Simulation summary

HSE06 run on a Si vacancy with added 2 H near the interface of amorphous SiO2 on amorphous InGaZnO4, 1.8 Å into the amorphous SiO2 from interface 1 (remark: one site in one model; this method missed its lab check) finished: isotropic 17O hyperfine parameter at the most spin-polarized atom in charge state +1 = -49.9 MHz